DFT results

SCAN predicts that HfMoCN (P3m1, No. 156) has a density of states within about 0.2 eV of the Fermi level of 0.617 states/eV per atom and a mean Fermi velocity of 3.526 10⁵ m/s.
PBE predicts that Hf5Si3 (P63/mcm) (on the lattice of Nb5Si3) has a computed band gap of 0.0 eV.
r²SCAN predicts that KBiZr2O6 (C2/m, No. 12) (+0.75% biaxial strain parallel to (010)) has an energy relative to the unstrained cell of 1.022 meV/atom and a mean in-plane stress, positive in tension of 1.196 GPa.
PBEsol predicts that ordered In0.5Ga0.5Sb (P3m1, No. 156) has a lowest optical phonon at the zone centre (negative if imaginary) of 32.04 cm⁻¹.